Calculated properties

| formula | space group | system | method | surface formation energy [J m⁻²] |
|---|---|---|---|---|
| Mo3V (010) | No. 71 | 4.4 Å thin film | GGA-PBEsol | 3.09 |